DFT results

Formula & Space group & Functional & Frequency of the lowest Γ-point optical mode (negative values denote imaginary frequencies) [cm^-1] \\
\hline
Nb6Ti7 & R-3m & PET-OMat-S (machine-learned potential) & -35.13 \\
Ti2VW3 & P4/mmm & MACE-MPA-0 (machine-learned potential) & 62.57 \\